Calculated properties

crystal	space group	functional	result
SrBe4O5	C2	HSE	calculated smallest direct band-gap energy Eg,dir 6.12 eV
Ge2AsS2	C2/m	vdW-DF-cx	formation energy -0.14 eV per atom
BeZn4Ca15O20	P1, No. 1	r2SCANh	volume 12.9 Å^3/atom
Zn7Ga2	P-31m	r²SCAN	incompressibility 79 GPa
(1 0 1)-oriented PdBa2H4 surface	Pnma, No. 62	r2SCAN+rVV10	surface energy σ 0.59 J m⁻²
Ni2Mg3	P21/m, No. 11	r²SCAN	incompressibility 71 GPa
In3Ta2S4	R-3m	vdW-DF3-opt2	net magnetic moment μ 0.00 μB per atom
(1 1 0)-oriented Al2CuO4 surface	I41/amd, No. 141	r2SCAN+U	ionization energy 6.24 eV